Formula; Symmetry; System; Method; Remark; Result; lab value
monoclinic NbWSnS6; #8; nanosheet, 2-layer stack; optB86b-vdW; -; E_vac − EF 5.94 eV; -
InAlSe3; -; neutral V_Se (next to 3 Al) in a sheet, supercell of 45 atoms; HSE06 hybrid DFT; -; "separation of the outermost nuclei along the surface normal 6.469 angstrom; mean radial shift ⟨Δr⟩ of the defect's first neighbours (negative if inward) -0.144 angstrom; greatest distance moved by any host atom 0.165 angstrom"; -
tetragonal HfNb2Mo; #123; -; GGA-PBEsol; -; Debye temperature from elastic constants 282.9 K; -
tetragonal Hf5Fe4Pd(101) surface; #123; t_film = 12.1 Å; r2SCAN+rVV10; -; density of electronic states g(E) within roughly 0.2 eV on either side of the Fermi level 0.619 states/eV per atom; -
orthorhombic TiMo(010) surface; #59; t_film = 7.9 Å; HSE06 hybrid DFT; -; E_vac − EF 3.35 eV; -
orthorhombic TiNi2CuAl2; #38; -; HSE06 hybrid DFT; -; calculated band gap 0.00 eV; -
HfTaS2TeSe; -; nanosheet; MACE-MPA-0 (machine-learned potential); -; mixing energy relative to isostructural HfTaS2Se2 and HfTaS2Te2 sheets 0.871 meV atom⁻¹; -
Cs2SrF4; I4/mmm; -; HSE06 hybrid DFT; -; "calculated largest eigenvalue gap in the neighborhood of the Fermi level 7.604 eV; calculated E_LUMO − E_HOMO 7.604 eV"; -
trigonal Hg3Zn5S6Se2; #156; Ga_Hg (site 3 of 3), substitution level 1/9; r2SCAN meta-GGA; -; ΔE_sub -0.36 eV; -
orthorhombic InSb3S6; #36; nanosheet, 2-layer stack; HSE06+D3; -; "⟨dNN⟩ 2.447 angstrom; separation of the outermost nuclei along the surface normal 13.18 angstrom; mean layer spacing 7.104 angstrom"; -
wurtzite BP; P63mc; -; HSE06 hybrid DFT; -; "calculated largest eigenvalue gap in the neighborhood of the Fermi level 1.705 eV; calculated E_LUMO − E_HOMO 1.705 eV"; BP (F-43m): band gap = 2.0 eV (298 K)
cubic Cs2UBr6; #225; Gd_U, substitution level 1/4; HSE06 hybrid DFT; doubtful: it includes the strain energy of another functional's geometry; ΔE_sub -3.14 eV; -